2H-molybdenum disulfide, nearest-neighbor Ti_Mo–O_S pair, 2H structure with measured lattice constants, Cs-symmetric defect in charge state -1 | HSE06 | bond length O-Ti (at the defect): 1.979 Å